PdCo2Fe in P4mm was studied in SevenNet-0 (machine-learned potential) (remark: without LO-TO splitting), where its highest zone-center phonon equals 285 cm⁻¹.
Fe3CoNi3 in Cm was studied in EAM (force field) (remark: without LO-TO splitting), where its highest zone-center phonon equals 290 cm⁻¹.
Within r²SCAN+D3(BJ), AlGaInAs3 in P3m1 (remark: without LO-TO splitting) is found to have a highest zone-center phonon of 373 cm⁻¹.
Within PET-OMat-S (machine-learned potential), W2Ta in P-3m1 (on the lattice of W2Mo) (remark: without LO-TO splitting) is found to have a highest zone-center phonon of 199 cm⁻¹.
Within SevenNet-0 (machine-learned potential), Ag2K3Rb3O2 in P-4m2 (remark: without LO-TO splitting) is found to have a highest zone-center phonon of 255 cm⁻¹.
Within SevenNet-0 (machine-learned potential), IrRhNiAl3 in P3m1 (remark: without LO-TO splitting) is found to have a highest zone-center phonon of 267 cm⁻¹.
Within MACE-MPA-0 (machine-learned potential), AlTa8TiC6 in P-6m2 (remark: without LO-TO splitting) is found to have a highest zone-center phonon of 641 cm⁻¹.
Within MEAM (force field), Co6Fe in Cmcm (remark: without LO-TO splitting) is found to have a highest zone-center phonon of 372 cm⁻¹.
Within optB88-vdW, ZnMgO2 in P3m1 (+1.5% (0001) biaxial strain, out-of-plane dimension fixed) (remark: without LO-TO splitting) is found to have a highest zone-center phonon of 504 cm⁻¹.
Within PET-OMat-S (machine-learned potential), FeTiLa2O6 in P4/mmm (remark: without LO-TO splitting) is found to have a highest zone-center phonon of 665 cm⁻¹.
Within DFT-PBEsol, GaInPAs in P3m1 (+1% (11-20) biaxial strain, out-of-plane dimension fixed) (remark: without LO-TO splitting) is found to have a highest zone-center phonon of 327 cm⁻¹.
Co2PdSi6 in I4/mmm was studied in DFT-PBE (remark: without LO-TO splitting), where its highest zone-center phonon equals 394 cm⁻¹.
Within r²SCAN+D3(BJ), In4P3As in Cm (remark: without LO-TO splitting) is found to have a highest zone-center phonon of 336 cm⁻¹.
Within DFT-PBEsol, BaAuInAs2 in P3m1 (-1.5% uniaxial strain along [0001]) (remark: without LO-TO splitting) is found to have a highest zone-center phonon of 203 cm⁻¹.
Within PET-OMat-S (machine-learned potential), ZnMgTl2H6 in Fm-3m (remark: without LO-TO splitting) is found to have a highest zone-center phonon of 1192 cm⁻¹.
Within rigid-ion Morse (force field), MgSr2BaSi2O8 in P-3m1 (remark: without LO-TO splitting) is found to have a highest zone-center phonon of 935 cm⁻¹.
cubic LaAlO3 in Pm-3m (+3% uniaxial strain along [111], other dimensions held) was studied in DFT-PBEsol (remark: without LO-TO splitting), where its highest zone-center phonon equals 654 cm⁻¹.
Cd5SeTe4 in R3m was studied in DFT-PBE (remark: without LO-TO splitting), where its highest zone-center phonon equals 175 cm⁻¹.
Ti2ZrPb3O9 in P4/mmm was studied in MACE-MPA-0 (machine-learned potential) (remark: without LO-TO splitting), where its highest zone-center phonon equals 767 cm⁻¹.
Within SevenNet-l3i5 (machine-learned potential), MgCo4Ge in P-6m2 (remark: without LO-TO splitting) is found to have a highest zone-center phonon of 367 cm⁻¹.
TiO2 in P3_221 ((0001) biaxial strain, ε = +0.8%) was studied in DFT-PBE (remark: without LO-TO splitting), where its highest zone-center phonon equals 947 cm⁻¹. Experiment gives unstrained TiO2 (rutile, P42/mnm) a highest zone-centre phonon of 24.78 THz (B2g mode, Raman scattering).
Within DFT-PBEsol, BiAsO4 in I-4 (remark: without LO-TO splitting) is found to have a highest zone-center phonon of 814 cm⁻¹.
Bi2Mg in P6/mmm was studied in SevenNet-l3i5 (machine-learned potential) (remark: without LO-TO splitting), where its highest zone-center phonon equals 43 cm⁻¹.
Within EAM (force field), Mo7Fe in Im-3m (remark: without LO-TO splitting) is found to have a highest zone-center phonon of 300 cm⁻¹.